crystal	symmetry	system	functional	remark	result
tetragonal Al1 Hf2 O8 V1	I$\bar{4}$, tetragonal	(001)-plane biaxial strain: +2.4%	GGA-PBE	-	total energy per atom referenced to zero strain 15.89 meV atom⁻¹; average in-plane stress (σ$_{xx}$ + σ$_{yy}$)/2 (tensile > 0) 9.735 GPa
rhombohedral Al1 As1 B1 N1	R3m, rhombohedral	(0001)-plane biaxial strain: -0.75%	CHGNet 0.3.0 (machine-learned potential)	-	total energy per atom referenced to zero strain 0.635 meV atom⁻¹; average in-plane stress (σ$_{xx}$ + σ$_{yy}$)/2 (tensile > 0) -1.043 GPa
zinc-blende GaAs	F-43m	-0.75% biaxial strain in the (001) plane	Tersoff (force field)	-	total energy per atom referenced to zero strain 1.086 meV atom⁻¹; average in-plane stress (σ$_{xx}$ + σ$_{yy}$)/2 (tensile > 0) -1.039 GPa
calcite-type InBO3	R-3c	-1.5% biaxial strain in the (0001) plane, other dimensions held	GGA-PBE	-	total energy per atom referenced to zero strain 6.625 meV atom⁻¹; average in-plane stress (σ$_{xx}$ + σ$_{yy}$)/2 (tensile > 0) -6.589 GPa
orthorhombic Ni1 Pd1 Si2	Pmn2$_{1}$, orthorhombic	uniaxially strained by +1% along [001], zero transverse strain	GGA-PBEsol	-	total energy per atom referenced to zero strain 0.985 meV atom⁻¹; uniaxial stress (+ tensile, − compressive) 2.389 GPa
tetragonal ordered ZnS$_{0.5}$Se$_{0.5}$	P$\bar{4}$m2, tetragonal	uniaxially strained by -1.5% along [100], zero transverse strain	SevenNet-l3i5 (machine-learned potential)	-	total energy per atom referenced to zero strain 1.671 meV atom⁻¹; uniaxial stress (+ tensile, − compressive) -1.645 GPa
monoclinic Al1 Ga2 N3	Cm, monoclinic	under biaxial strain of +1.5% in the (001) plane, other dimensions fixed	MACE-MPA-0 (machine-learned potential)	-	total energy per atom referenced to zero strain 6.075 meV atom⁻¹; average in-plane stress (σ$_{xx}$ + σ$_{yy}$)/2 (tensile > 0) 5.580 GPa
trigonal Pt1 Rh2 Ru3	P3m1, trigonal	(0001)-plane biaxial strain: -2%	PET-OMat-S (machine-learned potential)	-	total energy per atom referenced to zero strain 18.88 meV atom⁻¹; average in-plane stress (σ$_{xx}$ + σ$_{yy}$)/2 (tensile > 0) -11.24 GPa
CuPt-ordered GaAlAs2	R3m	+0.75% uniaxial strain along [0001]	PET-OMat-S+D3(BJ) (machine-learned potential)	-	total energy per atom referenced to zero strain 0.473 meV atom⁻¹; uniaxial stress (+ tensile, − compressive) 0.911 GPa
Mg2SnGeO6	Cm	-1% biaxial strain in the (100) plane	PET-OMat-S (machine-learned potential)	-	total energy per atom referenced to zero strain 1.477 meV atom⁻¹; average in-plane stress (σ$_{xx}$ + σ$_{yy}$)/2 (tensile > 0) -1.992 GPa
LiPb2O6I	Fm-3m	+3% biaxial strain in the (111) plane, other dimensions held	PET-MAD-S 1.6 (machine-learned potential)	-	total energy per atom referenced to zero strain 13.50 meV atom⁻¹; average in-plane stress (σ$_{xx}$ + σ$_{yy}$)/2 (tensile > 0) 4.701 GPa
pyrargyrite (Ag$_{3}$SbS$_{3}$)	-	under biaxial strain of -2.4% in the (0001) plane, other dimensions fixed	GGA-PBEsol	-	total energy per atom referenced to zero strain 6.814 meV atom⁻¹; average in-plane stress (σ$_{xx}$ + σ$_{yy}$)/2 (tensile > 0) -2.235 GPa
orthorhombic Hf1 O8 Sn3	Cmmm, orthorhombic	(001)-plane biaxial strain: -0.5%	GGA-PBE	-	total energy per atom referenced to zero strain 0.684 meV atom⁻¹; average in-plane stress (σ$_{xx}$ + σ$_{yy}$)/2 (tensile > 0) -1.464 GPa
monoclinic ordered W$_{0.5}$Mo$_{0.5}$Te$_{2}$	P2$_{1}$/m, monoclinic	uniaxially strained by +3.6% along [100], zero transverse strain	PBE+D3(BJ)	-	total energy per atom referenced to zero strain 14.64 meV atom⁻¹; uniaxial stress (+ tensile, − compressive) 5.181 GPa
Bi1 In1 Sn1 Te4	-	atomically thin sheet, under an in-plane biaxial strain of -0.75%	MACE-MPA-0 (machine-learned potential)	-	total energy per atom referenced to zero strain 0.714 meV atom⁻¹; mean in-plane stress (σ$_{xx}$ + σ$_{yy}$)/2 (negative in compression) -0.648 N/m
MnP-type NiGe	-	(100)-plane biaxial strain: -2.4%	GGA-PBEsol	doubtful	total energy per atom referenced to zero strain 9.674 meV atom⁻¹